r²SCAN ΔSCF on r²SCAN+rVV10 geometries run on silanol-terminated SiO₂ (α-cristobalite, (101) face) with 4.9 single ≡Si–OH sites per nm², Ru atom (in a molecule with no bond to the surface; bonded to 10 C) of intact adsorbed (2,4-dimethylpentadienyl)(ethylcyclopentadienyl)ruthenium, θ = 0.61 nm⁻² (remark: its lab check passed, but had no case like this; its calibration, in a metal, may not carry over; less sure for a transition metal in a compound) finished: BE(Ru 3d5/2) relative to E_vac of the surface prior to adsorption (single-line experimental calibration) = 285.99 eV
r²SCAN + T-matrix and Boltzmann transport run on diamond-cubic Ge (space group Fd3̄m), Alᵢ, 1×10²⁰ cm⁻³ of defects in the +1 charge state, neglecting phonon-carrier scattering (remark: this method missed its lab check on dopants that give free carriers) finished: κL (300 K, massless defect, IFC perturbation only) = 42.2 W/mK
RPBE//r²SCAN+rVV10 run on HCl/In₂O₃(111) (bixbyite phase, coverage 5.1 nm⁻², clean starting surface), cell area 1.78 nm² (remark: a rebuilt layer, which a real surface needn't reach) finished: ΔE_vac vs. the unmodified surface (referenced to the potential deep in the slab) = 0.61 eV
PBEsol on rescaled r²SCAN geometries run on Al₃Ru₂ (space group I4/mmm), V_Ru–O complex, O neighboring 5 Al, incl. Ru vacancy formation, μ_O from H₂O with H₂ as product, μ_Ru from pure Ru (remark: not checked against measurements) finished: energy of solution ΔE_sol (ZPE not included) = 1.29 eV, ZPE-corrected solution energy (ZPE from r2SCAN) = 1.06 eV
transition-state theory on rev-vdW-DF2//r²SCAN+rVV10 run on a-TiO₂ (4.1 OH/nm²), reaction Ru(tmm)(CO)3 → Ru(tmm)(CO)2* + CO (Ru(tmm)(CO)3 = tricarbonyl(trimethylenemethane)ruthenium) at a full inhibitor layer of (dimethylamino)trimethylsilane (bound by SiMe3(NMe2) + H* → SiC3H9* + C2H7N; 3.4 per nm²), less one molecule per cell,, 10 Pa gas pressure, 1.46 nm² cell (remark: not checked against measurements; one patch of a glass that a learned potential made; with estimated vibrations) finished: log10 of the net turnover frequency in s⁻¹ at 150 °C, neglecting competing reactions = -16.5, log10 of the net turnover frequency in s⁻¹ at 250 °C, neglecting competing reactions = -13.5, log10 of the net turnover frequency in s⁻¹ at 350 °C, neglecting competing reactions = -11.5
optB88-vdW//rev-vdW-DF2 run on CH₂NH* -> CHNH* + H* on PtSi(011) with Si termination, in the b < a < c setting (remark: not checked against measurements) finished: energy of reaction with all species adsorbed separately = 0.44 eV
ωB97M-V//ωB97X-D3(BJ) run on reaction COBr₂(g) + e⁻ → COBr(g) + Br⁻(g) (remark: not checked against measurements) finished: thermodynamic threshold (T = 0 K) = -0.95 eV
transition-state theory with Eckart tunneling on r²SCAN-D4//ωB97X-D3(BJ) run on gas-phase silylation Al(CH3CH(CH3)O)(CH3)2 + SiH4 → Al(CH3CH(CH3)O)(SiH3)(CH3) + CH4 (remark: not checked against measurements) finished: log10(k∞/cm³ molecule⁻¹ s⁻¹) at 100 °C = -30.5, log10(k∞/cm³ molecule⁻¹ s⁻¹) at 200 °C = -27.0, log10(k∞/cm³ molecule⁻¹ s⁻¹) at 300 °C = -24.7, log10(k∞/cm³ molecule⁻¹ s⁻¹) at 400 °C = -23.0
PBEsol + Landauer transport run on substitutional Mn on Sc sites at the Σ5 (210)[001] STGB in L1₂ Al₃Sc, 0.89 solutes per nm² of boundary (remark: the same calculation in r2SCAN missed its lab check on pure metals' clean boundaries; what a magnetic solute adds depends strongly on the functional; may not be converged) finished: spin-up RA product = 3.56 fΩ m², specific resistance of the spin-down channel = 3.07 fΩ m²
detailed balance with unit sticking on optB88-vdW//rev-vdW-DF2 run on cyclo[CH(SiCl3)CHCHCHCH] adsorbed on Sc/Si-terminated ScSi(010) (axes c < a < b) (remark: the same calculation in rev-vdW-DF2 missed its lab check on binding energies; some starts fell apart, so it may be short-lived) finished: log10 of the rate constant for desorption in s⁻¹ at 200 °C = -3.7, log10 of the rate constant for desorption in s⁻¹ at 300 °C = 0.0, log10 of the rate constant for desorption in s⁻¹ at 400 °C = 2.6
PBEsol on r²SCAN geometries run on OZn (space group P6₃mc), Na replacing Zn at the I1 fault, (0001) plane,, in the q = -1 charge state (remark: not checked against measurements) finished: dopant segregation energy at the site closest to the fault plane, taken from the side of the polar fault with the lower dopant energy, negative values meaning segregation is favored = 0.048 eV, dopant segregation energy at the most favorable site near the fault, taken from the side of the polar fault with the lower dopant energy, negative values meaning segregation is favored = 0.003 eV
harmonic transition-state theory on r²SCAN+rVV10//rev-vdW-DF2 run on step TiHF₃* + H* → TiF₃* + H₂* on the Al-terminated γ-TiAl(110) surface (remark: the same calculation in rev-vdW-DF2 missed its lab check on barriers; the saddle is only one stage's, and another may be higher; DFT didn't follow the whole path; the slab's lower magnetic state isn't used) finished: log10 of the site-normalized forward rate constant in s⁻¹ at unit coverages, 200 °C = -1.1, log10 of the site-normalized forward rate constant in s⁻¹ at unit coverages, 300 °C = 1.5, log10 of the site-normalized forward rate constant in s⁻¹ at unit coverages, 400 °C = 3.3
r²SCAN+rVV10 run on Pt(110)-(1×2), with missing rows (remark: the slab's magnetism may be an artefact) finished: work function Φ = 5.51 eV
PBE0-D3(BJ)//ωB97X-D3(BJ) run on gas-phase ion-pair formation e⁻ + YH(vinyl)2 → Y(vinyl)2⁺ + H⁻ + e⁻ (remark: not checked against measurements) finished: thermodynamic threshold (T = 0 K) = 7.67 eV
r²SCAN+rVV10 + transition-state theory with a kT/h prefactor run on dangling-bond center P2O≡In• near the interface between Al₂O₃ and an In-terminated InP(001) substrate, 0.4 Å into the InP from interface 2, the lower cation-terminated (001) face of InP against Al2O3, total charge 0, reaction: In• + H2O → In-OH + H (remark: one path at one site in one model; the released atom ends up bonded, not free; the products have a lower arrangement; not checked against measurements) finished: base-10 logarithm of the reverse rate constant (s⁻¹) including zero-point energy at 125 °C = 9.5, base-10 logarithm of the reverse rate constant (s⁻¹) including zero-point energy at 400 °C = 11.1
r²SCAN with half a core hole run on In-Ga-Zn oxide (amorphous, 1:3:6 metal atomic ratio), O atom (neighbours Ga at 1.84 Å (which has 4 O), Zn at 2.04 Å (4 O), Zn at 2.06 Å (4 O), In at 2.20 Å (6 O); 3.68 Å from the defect) at an O vacancy (charge +2; the missing O was bonded to 2 In, 1 Ga and 1 Zn; nearest metals In at 2.0 Å, Zn at 2.2 Å, Ga at 2.3 Å, In at 2.7 Å and Zn at 3.3 Å), spectral broadening 1 eV, measured ZnO peak used as the energy calibration standard (remark: not checked against measurements; a learned potential made the glass; includes a lasting rearrangement of the glass) finished: O K-edge absorption cross section at the 1st of 3 peaks = 1.16 Mb, O K-edge absorption cross section at the 2nd of 3 peaks = 1.15 Mb, O K-edge NEXAFS cross section at the 3rd of 3 maxima = 0.69 Mb